MgSnO3 (Pnma) by HSE -> volume 10.9 Å³/atom
CuCN (P6mm) by optB88-vdW (remark: doubtful: it relaxed to a cell whose proportions differ from the given one's by over 8%) -> volume 15.6 Å³/atom
Ge6SiC (R3m), uniaxial [0001] strain of +1% by HSE -> volume 19.9 Å³/atom
Hg3SSe2 (Cmc2_1) by LDA -> volume 27.0 Å³/atom
V-Cr-Ir-Mn compound VCrIr3Mn3 (P-6m2) by r²SCAN-L -> volume 12.6 Å³/atom
HfRe3S6Te2 (P3m1) by vdW-DF3-opt2 -> volume 20.1 Å³/atom
Cr-Ni compound Cr2Ni (Fmmm) by HSEsol -> volume 10.5 Å³/atom
V3PtN (vanadium platinum nitride) (Pmmm) by HSE -> volume 11.7 Å³/atom